Crystal  Symmetry  Case  Method  Result
orthorhombic TaPd<sub>2</sub>  Immm  biaxially strained by +1.2% in the (001) plane  PET-OMat-S (machine-learned potential)  lowest optical phonon at the zone centre (negative if imaginary) 111.1 cm⁻¹
CrB-type nickel monoboride  -  -  HSEsol  lowest optical phonon at the zone centre (negative if imaginary) 205.9 cm⁻¹
tetragonal In<sub>4</sub>N<sub>2</sub>PAs  I-42m  -  PBEsol  lowest optical phonon at the zone centre (negative if imaginary) 75.48 cm⁻¹
hexagonal CsCdP  P-6m2  -  PET-OMat-S (machine-learned potential)  lowest optical phonon at the zone centre (negative if imaginary) 56.04 cm⁻¹
cubic LiHfPdGa  F-43m  at the lattice parameters of LiTiPdGa  PBEsol  lowest optical phonon at the zone centre (negative if imaginary) 189.3 cm⁻¹
MgGa2SiN4  I-42m  at 6 GPa  r2SCAN  lowest optical phonon at the zone centre (negative if imaginary) 216.4 cm⁻¹; mean electronic relative permittivity 4.711; long-wavelength refractive index (mean over directions) 2.170; birefringence (extraordinary less ordinary index) 0.017
trigonal TiMoSi<sub>3</sub>C<sub>5</sub>  P3m1  -  PET-OMat-S (machine-learned potential)  lowest optical phonon at the zone centre (negative if imaginary) 77.43 cm⁻¹
AlB3P2Sb2  Cmm2  -  PET-OMat-S (machine-learned potential)  lowest optical phonon at the zone centre (negative if imaginary) 103.1 cm⁻¹
cubic aluminum orthovanadate  F-43m  (001) in-plane biaxial strain of +2%, no out-of-plane cell relaxation  CHGNet 0.3.0 (machine-learned potential)  lowest optical phonon at the zone centre (negative if imaginary) -46.42 cm⁻¹
rhombohedral Ta<sub>2</sub>MoN<sub>3</sub>  R32  -1% [0001] uniaxial strain  PBEsol  lowest optical phonon at the zone centre (negative if imaginary) 203.4 cm⁻¹
orthorhombic Si<sub>3</sub>CSn<sub>2</sub>  Imm2  (100) in-plane biaxial strain of +1.5%, no out-of-plane cell relaxation  r2SCAN  lowest optical phonon at the zone centre (negative if imaginary) 67.03 cm⁻¹
monoclinic Mg<sub>3</sub>Zn<sub>3</sub>SnO<sub>8</sub>  C2/m  -  r2SCAN  lowest optical phonon at the zone centre (negative if imaginary) 75.53 cm⁻¹; mean electronic relative permittivity 3.698; long-wavelength refractive index (mean over directions) 1.923